When hexagonal RbZnBe₃F₉ [P6̄c2, hexagonal] is calculated with r²SCAN, the ordinary refractive index is 1.374 and the refractive index nc (E ∥ c) is 1.367.